DFT results

PBEsol predicts that Ba1 Mn2 Pb2 (space group I4/mmm, no. 139) (keeping the BaMn₂Sn₂ lattice) has a net spin moment of 0.00 Bohr magnetons per atom. AM05 predicts that Ag3 Ti2 (space group I4/mmm, no. 139) has a net spin moment of 0.25 Bohr magnetons per atom. PBEsol gives V5 Zr4 (space group I4/mmm, no. 139) (↑↓↑↓ spin stacking of (001) planes) a net spin moment of 0.00 Bohr magnetons per atom. AM05 predicts that Al2 Ir1 Mn2 Pt1 Rh2 (space group P4̄m2, no. 115) has a net spin moment of 1.11 Bohr magnetons per atom. LDA predicts that Ba1 Fe1 La1 O6 Ta1 (space group I4̄, no. 82) (uniaxial [100] strain of -2.4%) has a net spin moment of 0.40 Bohr magnetons per atom. r2SCAN gives Co5 Si4 W1 (space group P4/mmm, no. 123) a net spin moment of 0.42 Bohr magnetons per atom. PBEsol gives Al2 Co3 Cu1 (space group P3m1, no. 156) (remark: doubtful) a net spin moment of 0.61 Bohr magnetons per atom. HISS gives Hf3 Mn1 Pd12 (space group P4/mmm, no. 123) ([001], [110] shear strain component = +3%) a net spin moment of 0.30 Bohr magnetons per atom. N12 predicts that B20 CrGe (space group P2₁3, no. 198) (+1.5% axial strain along [111] at fixed cross-section) has a net spin moment of 0.37 Bohr magnetons per atom. PBEsol predicts that Nd2Co2Al (space group Immm) (at 5 GPa) has a net spin moment of 1.19 Bohr magnetons per atom. r2SCAN predicts that Au1 Co2 Cu1 Pt4 (space group P4mm, no. 99) (+3% isotropic strain within the (110) plane) has a net spin moment of 0.66 Bohr magnetons per atom. PBEsol predicts that ordered Sr₀.₅Ca₀.₅CuF₄ (space group I422, no. 97) has a net spin moment of 0.17 Bohr magnetons per atom. PBEsol+SOC predicts that Cl2 Cu1 H4 O4 Pb2 (space group P4mm, no. 99) has a net spin moment of 0.08 Bohr magnetons per atom. r2SCAN gives Fe6 Mn1 (space group C2/m, no. 12) (uniaxial [010] strain of +2%) (remark: not the ground state; doubtful: it relaxed to a cell whose proportions differ from the given one's by over 8%) a net spin moment of 2.90 Bohr magnetons per atom. r2SCAN gives Co5 Fe1 Li2 (space group I4/mmm, no. 139) (uniaxial [100] strain of -0.8%) a net spin moment of 1.36 Bohr magnetons per atom. PBEsol predicts that Co3 Ga1 (space group I4/mmm, no. 139) has a net spin moment of 0.93 Bohr magnetons per atom.